First-principles data

With HSE12s, we obtain for molybdenum arsenide (MoAs₂) (P6₃/mmc, no. 194) (constrained to the CrAs₂ lattice) (remark: without LO-TO splitting) a highest zone-center phonon of 471 cm⁻¹.